Computed values

Q: What does hybrid DFT (HSE06) give for a Feᵢ center in m-hafnium oxide (charge -1, spin 1/2, about C1 symmetry, nucleus: Hf with 7 O at 2.08 to 2.28 Å and 1 Fe at 2.74 Å, 2.74 Å from the atom with the most spin) (remark: hardly checked against measurements for such a metal; the orbital term is left out, and may be large; the isotropic part lacks core polarization)?
A: The smallest-magnitude principal value of the ¹⁷⁷Hf hyperfine tensor is -5.90 MHz, the intermediate-magnitude principal value of the ¹⁷⁷Hf hyperfine tensor is -8.92 MHz and the principal component of A(¹⁷⁷Hf) with the largest absolute value is -17.3 MHz.

Q: What does hybrid DFT (HSE06) give for a F_O center in HfZrO₄ (HZO) (Pc, #7) (polar orthorhombic phase, Hf and Zr in alternate (001) planes, charge 0, spin 1/2, on the O site with 1 Hf and 2 Zr at a mean 2.11 Å, about C1 symmetry, nucleus: Hf with 7 O at 2.04 to 2.27 Å, 3.49 Å from the atom with the most spin) (remark: hardly checked against measurements for such a metal; the isotropic part lacks core polarization)?
A: The smallest-magnitude principal value of the ¹⁷⁷Hf hyperfine tensor is 6.40 MHz, the intermediate-magnitude principal value of the ¹⁷⁷Hf hyperfine tensor is 7.19 MHz and the principal component of A(¹⁷⁷Hf) with the largest absolute value is 7.74 MHz.

Task: estimate the hybrid DFT (HSE06) result for the (v_Hf + Hᵢ) complex in zircon-type hafnium silicate (charge 0, spin 1/2, about C1 symmetry, nucleus: Hf with 8 O at 2.11 to 2.27 Å, 4.17 Å from the atom with the most spin) (remark: this charge is never the stable one; the isotropic part lacks core polarization).
Answer: smallest-magnitude principal value of the ¹⁷⁷Hf hyperfine tensor -1.08 MHz, intermediate-magnitude principal value of the ¹⁷⁷Hf hyperfine tensor -1.45 MHz and principal component of A(¹⁷⁷Hf) with the largest absolute value -1.56 MHz